Formula  Space group  Case  Theory  Remark  Result  expt.
AuInTe2  P3m1  -  DFT (PBEsol)  -  average volume per atom 32.7 Å^3/atom  -
Ce2BiO2(101) surface  I4/mmm  3.8 Å film  SevenNet-0 (machine-learned potential)  -  surface energy 0.91 J m-2  -
WGeSn(100) surface  C2/m  17.3 Å film  r2SCAN meta-GGA  -  WF 4.52 eV  -
ThCr2Si2-type LaPd2As2  -  -  DFT (PBE)  doubtful: it includes the strain energy of another functional's geometry  E_form -0.85 eV per atom  -
hafnium germanate(100) surface  Cmmm  9.9 Å film  DFT (PBE)  -  computed band gap E_g 0.60 eV  -
Hg4Te3S  P-43m  arsenic replacing tellurium (AsTe), 1 in 12  PBE+D3  doubtful: it includes the strain energy of another functional's geometry  energy of substitution 0.72 eV  -
PtNiSi2  Pmn21  neutral Ni vacancy, 32-atom cell  DFT (PBE)  -  average outward displacement of the defect's nearest neighbors -0.041 Å; maximum host-atom displacement Δr_max 0.131 Å  -
InGaTe2  P6_3mc  2D slab, 3 layers  r2SCAN+rVV10  doubtful  electron affinity (EA) 4.03 eV  -
B1 hafnium nitride(110) surface  -  12.8 Å film  DFT (PBEsol)  -  mean density of states in a window of roughly ±0.2 eV centred on E_F 0.487 states/eV per atom  -
antimony trisulfide  Pnma  -  HSE06@PBE  -  computed band gap E_g 1.71 eV  band gap 1.7 eV (orthorhombic, 300 K)
Ge3Si  Cm  neutral germanium monovacancy (VGe) (site 8 of 9), 36-atom cell  GFN1-xTB (tight binding)  -  computed energy gap between occupied and unoccupied states 0.000 eV  -
hexagonal close-packed lead(0001) surface  -  8.7 Å film  optB88-vdW  -  computed band gap E_g 0.00 eV  bulk Pb (Fm-3m): band gap 0 eV (a metal, no gap)
monoclinic hafnium oxide  P2_1/c  fluorine replacing oxygen (FO) (4-fold site), 12.5% F  DFT (PBEsol)  -  net magnetic moment of the simulation cell (spin only) 1 μ_B; largest local spin magnetic moment μ_spin 0.209 μ_B  -
CaGa2As2(11-20) surface  R-3m  8.1 Å film  rev-vdW-DF2  -  electron affinity (EA) 3.73 eV  -
cubic BaF2  Fm-3m  -  r2SCAN meta-GGA  doubtful: it includes the strain energy of another functional's geometry  E_form -4.16 eV per atom  formation enthalpy -1208 kJ/mol (298 K)
rutile tin dioxide  -  neutral oxygen self-interstitial (O_i), 24-atom cell, Sn-rich  PBE+D3  -  E_form 4.57 eV  -